[transition-state theory on RPBE//r2SCAN+rVV10] (101) surface of α-cristobalite SiO2 with 4.9 Q³ silanols per nm², reaction Sn-O-H* + InMe3 → Sn-O-InMe2* + CH4 (next cycle's ligand exchange; following O-H* + SnCl4 → O-SnCl3* + HCl and then O-SnCl3* + H2O → O-SnCl2(OH)* + HCl and then O-SnCl2(OH)* + H2O → O-SnCl(OH)2* + HCl and then O-SnCl(OH)2* + H2O → O-Sn(OH)3* + HCl; the grafted Sn is bonded to one O and one OH of the surface), simulation cell of area 1.63 nm² (remark: r2SCAN+rVV10 missed its lab check on barriers; other bonds change too; the starting surface has a lower form): log10 of the reaction rate per free site (s⁻¹) from the gas phase at 1 Torr and 100 °C = -9.1, log10 of the reaction rate per free site (s⁻¹) from the gas phase at 1 Torr and 200 °C = -7.3, log10 of the reaction rate per free site (s⁻¹) from the gas phase at 1 Torr and 300 °C = -6.1, log10 of the reaction rate per free site (s⁻¹) from the gas phase at 1 Torr and 400 °C = -5.3
[transition-state theory on HSE06-D3(BJ)//r2SCAN+rVV10 with a ωB97M-V cluster correction] slab of Si(110) whose top-layer atoms are each capped with one F, etch step (*Si)(*SiF)2SiF + H2O(g) → (*Si)(*SiF)2Si(OH) + HF(g) (H2O replacing F), in-plane cell area of 1.25 nm² (remark: r2SCAN+rVV10 missed its lab check on barriers): log10 of the reaction rate per free site in s⁻¹ from the gas phase at 1 Torr and 25 °C = -13.2, log10 of the reaction rate per free site in s⁻¹ from the gas phase at 1 Torr and 250 °C = -6.9, log10 of the reaction rate per free site in s⁻¹ from the gas phase at 1 Torr and 600 °C = -3.4, log10 of the rate constant in s⁻¹ for reaction from the adsorbed state at 25 °C = -8.5, log10 of the rate constant in s⁻¹ for reaction from the adsorbed state at 250 °C = -0.1, log10 of the rate constant in s⁻¹ for reaction from the adsorbed state at 600 °C = 4.2
[transition-state theory on RPBE//r2SCAN+rVV10] Ge(100)-(2×1), with one OH and one H on each dimer, and every OH on the same side of the row, reaction O-H* + SiH2Cl2 → O-SiH2Cl* + HCl (first ligand exchange), 1.28 nm² cell (remark: r2SCAN+rVV10 missed its lab check on barriers; this method's largest rise lies between other states): log10 of the reaction rate per free site in s⁻¹ from the gas at 1 Torr and 100 °C = -8.1, log10 of the reaction rate per free site in s⁻¹ from the gas at 1 Torr and 200 °C = -6.3, log10 of the reaction rate per free site in s⁻¹ from the gas at 1 Torr and 300 °C = -5.1, log10 of the reaction rate per free site in s⁻¹ from the gas at 1 Torr and 400 °C = -4.2
[transition-state theory on ωB97M-V//r2SCAN+rVV10] H-terminated Ge(001)-(2×1), reaction Si3H8(g) + H* → SiH3* + Si2H6(g) (exchange with a surface group; the two bonds swap partners) at a surface Sn atom next to Ge, surface supercell of 2.56 nm² (remark: not checked against measurements): log10 of the reaction rate per free site in s⁻¹ from the gas at 1 Torr and 300 °C = -13.0, log10 of the reaction rate per free site in s⁻¹ from the gas at 1 Torr and 400 °C = -10.9, log10 of the reaction rate per free site in s⁻¹ from the gas at 1 Torr and 500 °C = -9.3, log10 of the rate constant in s⁻¹ from the adsorbed state at 300 °C = -5.7, log10 of the rate constant in s⁻¹ from the adsorbed state at 400 °C = -3.0, log10 of the rate constant in s⁻¹ from the adsorbed state at 500 °C = -0.9